{"compound": "a-InGaZnO (In:Ga:Zn = 4:2:3)", "system": "metal with a share of the trapped electrons at an O vacancy (charge 0)", "method": "HSE06 ΔSCF on r2SCAN geometries", "remark": "not checked against measurements; a learned potential made the glass; some sites may ionize in a larger cell", "ΔE_B(Ga 2p) relative to the Ga average in the defect-free film (mean of 9 sites where the atom is Ga) [eV]": -0.33, "ΔE_B(Ga 2p) relative to the Ga average in the defect-free film (minimum of 9 Ga sites) [eV]": -0.65, "ΔBE(Ga 2p) relative to the Ga mean in the defect-free film (max of 9 Ga sites) [eV]": -0.03, "Ga 2p ΔBE spread (1σ over the 9 selected sites that are Ga) [eV]": 0.22}
{"compound": "amorphous In-Ga oxide (In:Ga = 1:5)", "system": "Ga atom (neighbours O at 1.88, 1.90, 1.98 and 2.01 Å; H at 1.67 Å; nearest metal Ga at 2.95 Å; 1.67 Å from the defect) at an O vacancy holding one H (charge -1; as H on metal; the missing O was bonded to 1 In and 3 Ga; nearest metals Ga at 1.5 Å, Ga at 2.1 Å, Ga at 2.1 Å, In at 2.3 Å and In at 3.5 Å)", "method": "HSE06 ΔSCF on r2SCAN geometries", "remark": "not checked against measurements; a learned potential made the glass; metals trap two of the electrons, and in HSE06 such forms are almost never as stable as charge +1; without the cell's charged background, about 0.2 eV higher per unit of positive charge", "ΔE_B(Ga 2p) with respect to the pristine-film Ga average [eV]": -0.39}
{"compound": "Ga2O3 in the amorphous phase", "system": "metal atom (of those within 4 Å) whose 1s level changes most at an O vacancy (charge +2)", "method": "LAK ΔSCF on r2SCAN geometries", "remark": "not checked against measurements; a learned potential made the glass; without the cell's charged background, about 0.2 eV higher per unit of positive charge; some sites aren't minima in HSE06; some sites include a lasting rearrangement of the glass", "ΔE_B(Ga 2p) relative to the Ga average in the defect-free film (mean of 16 sites where the atom is Ga) [eV]": 0.44, "ΔE_B(Ga 2p) relative to the Ga average in the defect-free film (minimum of 16 Ga sites) [eV]": -0.80, "ΔBE(Ga 2p) relative to the Ga mean in the defect-free film (max of 16 Ga sites) [eV]": 1.13, "average Ga 2p binding energy shift of the 12 Ga atoms coordinated by 4 O, with respect to the Ga average in the defect-free film [eV]": 0.57, "average Ga 2p binding energy shift of the 3 Ga atoms coordinated by 5 O, with respect to the Ga average in the defect-free film [eV]": 0.34}
{"compound": "InGaZnO4 in the amorphous phase", "system": "Ga atom (neighbours O at 1.85, 1.85 and 1.87 Å; H at 1.61 Å; nearest metal Zn at 2.93 Å; 1.61 Å from the defect) at an O vacancy holding one H (charge -1; as H on metal; the missing O was bonded to 1 Ga and 2 Zn; nearest metals Ga at 1.7 Å, Zn at 1.9 Å, Zn at 2.1 Å, Ga at 3.2 Å and Ga at 3.6 Å)", "method": "r2SCAN ΔSCF", "remark": "not checked against measurements; a learned potential made the glass; it may ionize in a larger cell; metals trap two of the electrons, and in HSE06 such forms are almost never as stable as charge +1; without the cell's charged background, about 0.2 eV higher per unit of positive charge", "ΔE_B(Ga 2p) with respect to the pristine-film Ga average [eV]": 0.01}
{"compound": "amorphous In-Ga mixed oxide with a molar In-to-Ga ratio of 1:1", "system": "Ga atom (neighbours O at 1.86, 1.88, 1.90, 1.98 and 1.98 Å; nearest metal Ga at 2.88 Å; 3.92 Å from the defect) at an O vacancy (charge +2; the missing O was bonded to 2 In and 1 Ga; nearest metals In at 2.1 Å, In at 2.7 Å, Ga at 3.0 Å, Ga at 3.1 Å and Ga at 3.2 Å)", "method": "LAK ΔSCF on r2SCAN geometries", "remark": "not checked against measurements; a learned potential made the glass; includes a lasting rearrangement of the glass; without the cell's charged background, about 0.2 eV higher per unit of positive charge", "ΔE_B(Ga 2p) with respect to the pristine-film Ga average [eV]": -0.38}
{"compound": "a-InGaZnO (In:Ga:Zn = 1:4:1)", "system": "Ga atom (neighbours O at 1.80, 1.82, 1.83 and 1.94 Å; nearest metal Ga at 3.13 Å; 2.49 Å from the defect) at interstitial H (charge +1; as a hydroxyl; nearest metals Ga at 2.5 Å, Zn at 2.5 Å, In at 3.0 Å, Ga at 3.4 Å and In at 3.4 Å)", "method": "r2SCAN ΔSCF", "remark": "not checked against measurements; a learned potential made the glass; without the cell's charged background, about 0.2 eV higher per unit of positive charge", "ΔE_B(Ga 2p) with respect to the pristine-film Ga average [eV]": -0.08}
{"compound": "amorphous Ga-Zn oxide (Ga:Zn = 1:5)", "system": "Ga atom (with a share of the trapped electrons; neighbours O at 1.83, 1.89 and 1.90 Å; nearest metal Zn at 2.60 Å; 1.55 Å from the defect) at an O vacancy (charge 0; the missing O was bonded to 1 Ga and 2 Zn; nearest metals Ga at 1.6 Å, Zn at 1.6 Å, Zn at 1.7 Å, Zn at 3.2 Å and Ga at 3.3 Å)", "method": "LAK ΔSCF on r2SCAN geometries", "remark": "not checked against measurements; a learned potential made the glass", "ΔE_B(Ga 2p) with respect to the pristine-film Ga average [eV]": -0.19}
{"compound": "SiO2/GaN (polar faces)", "system": "Ga atom (bonded to 1 H at 1.54 Å and 3 O at 1.81 to 1.87 Å; bonded to the added H; 2.8 Å into the amorphous SiO2 from the interface at the N face (000-1) of GaN) at interstitial H (charge -1; 4.0 Å into the amorphous SiO2 from the interface at the N face (000-1) of GaN) in a stack", "method": "r2SCAN ΔSCF on HSE06 geometries", "remark": "atoms' shifts narrowly missed their lab check; one small model of the interface; atoms move off their sites; includes this model's interface dipole", "ΔE_B(Ga 2p) with respect to the mean E_B inside the GaN without the defect [eV]": -1.17}
{"compound": "a-InGaZnO (In:Ga:Zn = 1:2:1)", "system": "Ga atom (neighbours O at 1.81, 1.83 and 1.92 Å; H at 1.58 Å; nearest metal Zn at 2.78 Å; 1.58 Å from the defect) at an O vacancy holding two H (charge +2; as one H on metal and a hydroxyl; the missing O was bonded to 1 In, 2 Ga and 1 Zn; nearest metals Ga at 1.7 Å, Ga at 2.2 Å, In at 2.4 Å, Zn at 2.5 Å and Zn at 3.6 Å)", "method": "LAK ΔSCF on r2SCAN geometries", "remark": "not checked against measurements; a learned potential made the glass; without the cell's charged background, about 0.2 eV higher per unit of positive charge", "ΔE_B(Ga 2p) with respect to the pristine-film Ga average [eV]": -0.19}
{"compound": "a-InGaZnO (In:Ga:Zn = 1:3:2)", "system": "Ga atom (with a share of the trapped electrons; neighbours O at 1.92, 1.93 and 2.01 Å; nearest metal Zn at 2.44 Å; 1.61 Å from the defect) at an O vacancy (charge 0; the missing O was bonded to 1 Ga and 3 Zn; nearest metals Zn at 1.4 Å, Ga at 1.6 Å, Zn at 2.0 Å, Zn at 2.0 Å and Ga at 3.1 Å)", "method": "LAK ΔSCF on r2SCAN geometries", "remark": "not checked against measurements; a learned potential made the glass", "ΔE_B(Ga 2p) with respect to the pristine-film Ga average [eV]": -0.21}
{"compound": "amorphous In-Ga oxide (In:Ga = 1:2)", "system": "Ga atom (with a share of the trapped electrons; neighbours O at 1.88, 1.97, 1.98 and 1.99 Å; nearest metal Ga at 2.72 Å; 1.74 Å from the defect) at an O vacancy (charge 0; the missing O was bonded to 1 In and 2 Ga; nearest metals Ga at 1.6 Å, Ga at 1.7 Å, In at 2.2 Å, In at 3.3 Å and Ga at 3.5 Å)", "method": "HSE06 ΔSCF on r2SCAN geometries", "remark": "not checked against measurements; a learned potential made the glass", "ΔE_B(Ga 2p) with respect to the pristine-film Ga average [eV]": -0.25}
{"compound": "amorphous In-Ga-Zn oxide (In:Ga:Zn = 2:1:1)", "system": "Ga atom (neighbours O at 1.82, 1.83, 1.86 and 1.92 Å; nearest metal Zn at 3.03 Å; 2.09 Å from the defect) at an O vacancy (charge +2; the missing O was bonded to 1 In, 2 Ga and 1 Zn; nearest metals Ga at 2.1 Å, Ga at 2.2 Å, In at 2.7 Å, Ga at 3.0 Å and Zn at 3.1 Å)", "method": "HSE06 ΔSCF on r2SCAN geometries", "remark": "not checked against measurements; a learned potential made the glass; includes a lasting rearrangement of the glass; without the cell's charged background, about 0.2 eV higher per unit of positive charge", "ΔE_B(Ga 2p) with respect to the pristine-film Ga average [eV]": 0.17}